DFT (LDA) gives a two-dimensional (2D) nanosheet of ZrSnSe4 (remark: doubtful) an electron affinity of 4.86 eV.

DFT-HSE06 gives the (1 0 0) facet of tetragonal Li3UO4 (I4/mmm) (film thickness 8.9 Å) an electron affinity of 1.43 eV.

r²SCAN+D3(BJ) predicts that a two-dimensional (2D) nanosheet of monoclinic V2Pt3S3Se7 (Cm) (1-layer) (remark: doubtful) has an electron affinity of 5.10 eV.

HISS+SOC gives the (0 1 0) facet of monoclinic Ag2CdSiSeTe3 (Cm) (film thickness 4.4 Å) an electron affinity of 3.12 eV.

DFT (LDA) predicts that the (0 1 0) facet of monoclinic InAl2Sb3 (Cc) (film thickness 20.0 Å) has an electron affinity of 4.22 eV.

HSE06+D3 predicts that a two-dimensional (2D) nanosheet of monoclinic VCdI4 (C2/m) (1-layer) has an electron affinity of 3.84 eV.

HISS gives the (10-10) surface of CsMgBr3 (P63/mmc) (6.5 Å film) an electron affinity of 1.12 eV.

HISS predicts that the (11-20) facet of hexagonal SrAgP (P63/mmc) (film thickness 6.5 Å) has an electron affinity of 3.53 eV.

LAK gives a two-dimensional (2D) nanosheet of orthorhombic MoO2Cl2 (Pmc21) (1-layer) an electron affinity of 5.92 eV.

r²SCAN+D3(BJ)-ATM+SOC gives the (11-20) surface of LuTeH (P-6m2) (3.9 Å film) an electron affinity of 4.82 eV.

optB88-vdW predicts that the (11-20) facet of rhombohedral Al4NP3 (R3m) (film thickness 7.4 Å) has an electron affinity of 4.10 eV.

DFT-PBEsol gives the neutral vanadium vacancy (Vac_V) in a sheet of VPO5 (28 atoms/cell) (remark: doubtful) an electron affinity of 7.80 eV.

optB88-vdW predicts that the (11-20) facet of trigonal CaIn2Ge2 (P-3m1) (film thickness 4.4 Å) has an electron affinity of 3.98 eV.

rVV10 predicts that a two-dimensional (2D) nanosheet of orthorhombic ordered Sn0.5Ge0.5Te (Pmc21) (1-layer) (remark: doubtful) has an electron affinity of 3.41 eV.

DFT-r2SCAN gives the (001) surface of ZrTiO4 (C2/m) (21.7 Å film) an electron affinity of 3.45 eV.

DFT-HSE06 gives the (0 1 0) facet of monoclinic Ba3NF3 (P21/m) (film thickness 6.0 Å) an electron affinity of 1.71 eV.

optB86b-vdW predicts that the (1 0 0) facet of monoclinic KLiZnTe2 (C2/m) (film thickness 18.0 Å) has an electron affinity of 2.82 eV.

rVV10 gives a two-dimensional (2D) nanosheet of trigonal Lu2CAt2 (P-3m1) (2 layers thick) an electron affinity of 4.33 eV.

DFT-PBEsol predicts that the (0 0 1) facet of wolframite-type NiMoO4 (P2/c) (film thickness 7.3 Å) (remark: not the ground state) has an electron affinity of 6.06 eV.

SCAN+rVV10 gives a two-dimensional (2D) nanosheet of hexagonal VSe2 (P-6m2) (1-layer) an electron affinity of 5.21 eV.

DFT-r2SCAN predicts that a (101) slab of LaOBr (around 14 Å in thickness) has an electron affinity of 0.72 eV.

DFT-r2SCAN gives the (0 1 0) facet of monoclinic Ag2GeTe3 (Cc) (film thickness 20.0 Å) an electron affinity of 4.72 eV.

DFT-PBEsol gives the (10-10) facet of trigonal Rb2NaRhCl6 (P-3m1) (film thickness 18.0 Å) an electron affinity of 3.49 eV.

DFT-HSE06 predicts that a two-dimensional (2D) nanosheet of MgSb2F8 has an electron affinity of 1.05 eV.

HSEsol gives the (11-20) facet of hexagonal CaZnOS (P63mc) (film thickness 5.6 Å) an electron affinity of 2.15 eV.

r²SCAN+D3(BJ) gives the (1 1 0) facet of cubic NH4At (P-43m) (film thickness 12.3 Å) an electron affinity of 2.21 eV.

TPSS predicts that a two-dimensional (2D) nanosheet of orthorhombic ScSCl (Pmmn) (1-layer) has an electron affinity of 4.52 eV.

vdW-DF-cx predicts that the (0 1 0) facet of orthorhombic Cu2SiS2Se (Imm2) (film thickness 16.5 Å) has an electron affinity of 4.09 eV.

DFT-PBEsol gives the (0 1 0) facet of monoclinic Ga3NAsSb (Cm) (film thickness 7.6 Å) an electron affinity of 3.92 eV.

DFT-r2SCAN gives the (0 1 0) facet of monoclinic ordered Mg0.5Cd0.5S0.25Te0.75 (Cm) (film thickness 8.9 Å) an electron affinity of 3.49 eV.

DFT-PBEsol predicts that the (0 0 1) facet of monoclinic TaO2 (P21/c) (film thickness 5.1 Å) has an electron affinity of 3.93 eV.

DFT-r2SCAN predicts that the (1 0 0) facet of monoclinic BaAg2SiSe2Te2 (C2) (film thickness 3.7 Å) has an electron affinity of 3.39 eV.